Computed values

tetragonal InSnTe (space group P4/nmm, #129) | r²SCAN+rVV10 | magnetic moment: 0.00 μB/atom
monoclinic FeGeO3(OH) (space group Pm, #6) | r²SCAN+U | enthalpy of formation: -1.61 eV per atom
cubic Cs2NaNbF6 (space group Fm-3m, #225) | r2SCAN meta-GGA | enthalpy of formation: -3.07 eV per atom
orthorhombic Ta3CP (space group Cmcm, #63) | r2SCAN meta-GGA | V/N: 13.9 Å^3/atom